{"compound": "Al3Nb", "space_group": "I4/mmm", "system": "boron interstitial migration, approximately isotropic, value for the fastest direction", "method": "RPBE + harmonic transition-state theory on rescaled r2SCAN geometries and vibrations", "remark": "not checked against measurements", "log10 of the diffusivity in m²/s (100 °C)": -34.8, "log10 of the diffusivity in m²/s (400 °C)": -21.7, "log10 of the diffusivity in m²/s (800 °C)": -15.5, "activation energy of diffusion (Arrhenius slope at 400 °C) [eV]": 2.24, "log10 of the diffusion prefactor D0 in m²/s (400 °C)": -4.9}